Computed values

* MoW2Ti2Ta [Amm2, #38]: GGA-PBEsol mean density of states in a window of roughly ±0.2 eV centred on EF 1.067 states/eV per atom, isotropic shear modulus μ (Hill approximation) 77.66 GPa, Hill Young's modulus EH 207.9 GPa, intraband plasma frequency ωp (isotropic average) 5.709 eV, (ρλ)_avg over directions 7.206 10⁻¹⁶ Ω m², Poisson's ratio (Voigt–Reuss–Hill average) 0.339
* SrCuSn3 [I4mm]: HSE mean density of states in a window of roughly ±0.2 eV centred on EF 0.261 states/eV per atom
* Al2PtMo [P4/mmm, #123], -2% biaxial strain parallel to (001): GGA-PBEsol mean density of states in a window of roughly ±0.2 eV centred on EF 0.733 states/eV per atom, mean magnitude of the group velocity on the Fermi surface 3.148 10⁵ m/s, strain-induced change in total energy 4.144 meV atom⁻¹, average of the two in-plane principal stresses (tension taken as positive) -2.346 GPa
* Pt2Ru [I4/mmm, #139]: r²SCAN mean density of states in a window of roughly ±0.2 eV centred on EF 0.929 states/eV per atom, mean magnitude of the group velocity on the Fermi surface 3.888 10⁵ m/s
* Pd3PtSr2 [R-3m, #166]: r²SCAN+SOC mean density of states in a window of roughly ±0.2 eV centred on EF 0.466 states/eV per atom
* Ru4PtAl5 [P4/mmm]: optB88-vdW mean density of states in a window of roughly ±0.2 eV centred on EF 0.632 states/eV per atom
* AgCaAs [I4/mmm, #139], at the lattice parameters of CaLiAs: optB86b-vdW mean density of states in a window of roughly ±0.2 eV centred on EF 0.466 states/eV per atom
* Sc2AsTe [P63/mmc], -2% biaxial strain in the (0001) plane: TM mean density of states in a window of roughly ±0.2 eV centred on EF 0.502 states/eV per atom, strain-induced change in total energy 8.004 meV atom⁻¹, average of the two in-plane principal stresses (tension taken as positive) -2.815 GPa
* Ta2Se5 [Cmmm, #65]: GGA-PBEsol mean density of states in a window of roughly ±0.2 eV centred on EF 0.580 states/eV per atom
* GaAl2NiSr2 [P-6m2, #187], at the lattice parameters of Sr2PdAl2Ga: GGA-PBEsol mean density of states in a window of roughly ±0.2 eV centred on EF 0.730 states/eV per atom
* Ni2LaBaP2 [P-3m1, #164]: GGA-PBEsol mean density of states in a window of roughly ±0.2 eV centred on EF 0.407 states/eV per atom, isotropic shear modulus μ (Hill approximation) 44.89 GPa, Hill Young's modulus EH 116.3 GPa, second-order elastic constant C11 165.2 GPa, second-order elastic constant C12 75.57 GPa, second-order elastic constant C13 56.64 GPa
* Mo3W3Pt2 [R32], on the lattice of Ta3Mo3Pt2: r²SCAN (remark: doubtful) mean density of states in a window of roughly ±0.2 eV centred on EF 1.022 states/eV per atom
* CoYLa [Immm, #71]: mTASK mean density of states in a window of roughly ±0.2 eV centred on EF 0.683 states/eV per atom
* AuNbTa [P4/nmm, #129]: r²SCAN mean density of states in a window of roughly ±0.2 eV centred on EF 0.660 states/eV per atom, intraband plasma frequency ωp (isotropic average) 4.733 eV, intraband plasma frequency ωp (E ∥ ab) 4.920 eV, ħω_p,c 4.336 eV, (ρλ)_avg over directions 11.29 10⁻¹⁶ Ω m², basal-plane ρλ 10.23 10⁻¹⁶ Ω m²
* Sc3S2 [R-3m, #166], [11-20]–[0001] shear strain: +2.25%: GGA-PBEsol mean density of states in a window of roughly ±0.2 eV centred on EF 0.948 states/eV per atom, strain-induced change in total energy 1.558 meV atom⁻¹, shear stress σs 1.155 GPa
* InTaMg2 [P4/mmm, #123], at the lattice parameters of Mg2HfIn: r²SCAN+SOC mean density of states in a window of roughly ±0.2 eV centred on EF 0.359 states/eV per atom, mean magnitude of the group velocity on the Fermi surface 4.857 10⁵ m/s
* RuAl7 [P4/mmm]: r²SCAN mean density of states in a window of roughly ±0.2 eV centred on EF 0.379 states/eV per atom
* ScLaP [I4/mmm, #139]: r²SCAN mean density of states in a window of roughly ±0.2 eV centred on EF 1.174 states/eV per atom, isotropic shear modulus μ (Hill approximation) 35.01 GPa, Hill Young's modulus EH 90.88 GPa, second-order elastic constant C11 122.6 GPa, second-order elastic constant C12 50.57 GPa, second-order elastic constant C13 49.91 GPa
* Co4Rh [R-3m, #166]: DFT-LDA mean density of states in a window of roughly ±0.2 eV centred on EF 1.473 states/eV per atom, spin polarisation near the Fermi level -32.21 %, maximum local spin moment 1.621 μ_B
* GaNb2C [R3m, #160]: HSE mean density of states in a window of roughly ±0.2 eV centred on EF 0.332 states/eV per atom, mean magnitude of the group velocity on the Fermi surface 5.727 10⁵ m/s
* RuGe [R-3m, #166], at the lattice parameters of PtGe: GGA-PBEsol mean density of states in a window of roughly ±0.2 eV centred on EF 1.290 states/eV per atom, mean magnitude of the group velocity on the Fermi surface 2.714 10⁵ m/s, intraband plasma frequency ωp (isotropic average) 4.823 eV, intraband plasma frequency ωp (E ∥ ab) 4.988 eV, ħω_p,c 4.475 eV, (ρλ)_avg over directions 7.575 10⁻¹⁶ Ω m²
* trigonal BaSi2 [P-3m1, #164], -1.2% uniaxial strain parallel to [0001]: r²SCAN mean density of states in a window of roughly ±0.2 eV centred on EF 0.305 states/eV per atom, mean magnitude of the group velocity on the Fermi surface 5.700 10⁵ m/s, strain-induced change in total energy 1.039 meV atom⁻¹, uniaxial stress σ (positive in tension) -0.848 GPa
* NbRh2Hg [I4/mmm], +2% biaxial strain in the (001) plane: HSE12 mean density of states in a window of roughly ±0.2 eV centred on EF 0.312 states/eV per atom, mean magnitude of the group velocity on the Fermi surface 6.825 10⁵ m/s, strain-induced change in total energy 8.222 meV atom⁻¹, average of the two in-plane principal stresses (tension taken as positive) 3.989 GPa
* CuSr2O3 [Immm, #71], (010) in-plane biaxial strain of +2%, no out-of-plane cell relaxation: r²SCAN mean density of states in a window of roughly ±0.2 eV centred on EF 0.120 states/eV per atom, strain-induced change in total energy 8.489 meV atom⁻¹, average of the two in-plane principal stresses (tension taken as positive) 4.467 GPa